DFT results

At the transition-state theory on RPBE with PBEsol's prefactor level, a single B adatom on Rh(110) (remark: the same calculation in r2SCAN+rVV10 missed its lab check on barriers) shows a hop frequency per pathway in the second easiest direction at 25 °C of 9.4e-09 s⁻¹, a hop frequency per pathway in the second easiest direction at 100 °C of 0.00015 s⁻¹, a hop frequency per pathway in the second easiest direction at 250 °C of 9.3 s⁻¹ and a hop frequency per pathway in the second easiest direction at 400 °C of 4200 s⁻¹.